Computed values

Compound & Symmetry & System & Functional & ¹⁴N quadrupole coupling constant e²qQ/h [MHz] & Voronoi atomic spin population ρ [electrons] \\
\hline
beta-Si3N4 & P63/m & Y on Si's site, charge +1, spin 1, about Cs symmetry, nucleus: N with 3 Si at 1.73 to 1.75 Å, 2.59 Å from the atom with the most spin & r2SCAN on HSE06 geometries & -1.68 & 0.117 \\